Calculated properties

When orthorhombic HfNbZr2Ti4As4 (space group Amm2, no. 38) is calculated with PBEsol, the ΔEf is -1.0 eV/atom. When hexagonal ScZrS3 (space group P-6c2, no. 188) is calculated with SevenNet-0 (machine-learned potential), the ΔEf is -1.7 eV/atom. We ran rev-vdW-DF2 on monoclinic BaCaB4F16 (space group C2/m, no. 12) and found that its ΔEf is -3.3 eV/atom. We ran PET-OMAD-S (machine-learned potential) on trigonal ordered Hf0.5Zr1.5C (space group P-3m1, no. 164) and found that its ΔEf is -0.7 eV/atom. When orthorhombic V6MoWMn8 (space group Fmmm, no. 69) is calculated with WC (remark: doubtful: it includes the strain energy of another functional's geometry), the ΔEf is -0.2 eV/atom. When orthorhombic Ta2NbN3 (space group Amm2, no. 38) is calculated with PET-OMat-S (machine-learned potential), the ΔEf is -1.2 eV/atom. When monoclinic RuOs3Te4Se4 (space group C2/m, no. 12) is calculated with PET-MAD-S 1.6 (machine-learned potential), the ΔEf is -0.2 eV/atom. When Al4NP3 (space group Cm) is calculated with PBEsol+D3 (remark: doubtful: it includes the strain energy of another functional's geometry), the ΔEf is -0.6 eV/atom. We ran PET-OMAD-S (machine-learned potential) on a sheet of Zr2TiSe6 (space group P-31m) (1 layer) (remark: doubtful: it includes the strain energy of another functional's geometry) and found that its ΔEf is -1.2 eV/atom. We ran r2SCAN on trigonal AgCu2 (space group P3112, no. 151) and found that its ΔEf is 0.1 eV/atom. We ran HSE06 on cubic CsInBr3 (space group Fm-3m, no. 225) and found that its ΔEf is -1.4 eV/atom. When hexagonal Ca3NiIn3Ge2 (space group P-62m, no. 189) is calculated with r2SCAN, the ΔEf is -0.6 eV/atom. We ran rVV10 on RhCu (space group I41/amd) (remark: doubtful: it includes the strain energy of another functional's geometry) and found that its ΔEf is 0.1 eV/atom. We ran MACE-MPA-0 (machine-learned potential) on tetragonal Rb5AgO2S (space group P4/mmm, no. 123) and found that its ΔEf is -1.0 eV/atom. When rhombohedral Bi2PoSe2 (space group R3m, no. 160) is calculated with PET-MAD-S 1.6+D3(BJ) (machine-learned potential), the ΔEf is -0.4 eV/atom. We ran HSE06 on rhombohedral RhBiS2 (space group R-3m, no. 166) and found that its ΔEf is -0.5 eV/atom. We ran r2SCAN+SOC on tetragonal La5CS4 (space group I4/m, no. 87) (remark: doubtful: it includes the strain energy of another functional's geometry) and found that its ΔEf is -2.0 eV/atom. When Zn2Al3InSi2N8 (space group C2) is calculated with SevenNet-0+D3(BJ) (machine-learned potential), the ΔEf is -1.0 eV/atom. When monoclinic Pt4Se6TeS (space group Cm, no. 8) is calculated with rev-vdW-DF2, the ΔEf is -0.4 eV/atom. When monoclinic PdPtNi2Ge2 (space group P21/m, no. 11) is calculated with r2SCAN, the ΔEf is -0.4 eV/atom. When trigonal InAl2 (space group P-3m1, no. 164) is calculated with LDA, the ΔEf is 0.1 eV/atom. When orthorhombic Cd3STe2 (space group Imm2, no. 44) is calculated with LDA (remark: doubtful: it includes the strain energy of another functional's geometry), the ΔEf is -0.4 eV/atom. When tetragonal Pd9Sn2Bi (space group P4/mmm, no. 123) is calculated with AM05 (remark: doubtful: it includes the strain energy of another functional's geometry), the ΔEf is -0.5 eV/atom. When WCo5 (space group P-62m) is calculated with r2SCAN (remark: doubtful), the ΔEf is 0.1 eV/atom. We ran PBEsol on Y2PTe (space group P63/mmc) and found that its ΔEf is -1.7 eV/atom. When monoclinic LiAuHg4In2S8 (space group Pm, no. 6) is calculated with PBEsol+D3(BJ) (remark: doubtful: it includes the strain energy of another functional's geometry), the ΔEf is -0.5 eV/atom. We ran r2SCAN on trigonal Rb2PtC6N6 (space group P-31m, no. 162) and found that its ΔEf is 0.0 eV/atom. We ran PET-OMat-S (machine-learned potential) on Ti2CuAlPt (space group Amm2) and found that its ΔEf is -0.5 eV/atom. When monoclinic Al2Si2S5O (space group Cm, no. 8) is calculated with SevenNet-l3i5 (machine-learned potential), the ΔEf is -1.0 eV/atom. When Cd2SnSiP4 (space group Ama2) is calculated with optB88-vdW (remark: doubtful: it includes the strain energy of another functional's geometry), the ΔEf is -0.1 eV/atom. When monoclinic InGa3As2Sb2 (space group Cm, no. 8) is calculated with PET-OMat-S (machine-learned potential), the ΔEf is -0.2 eV/atom. When Zr3Pt2NiGe3 (space group Imm2) is calculated with r2SCAN+rVV10, the ΔEf is -1.0 eV/atom.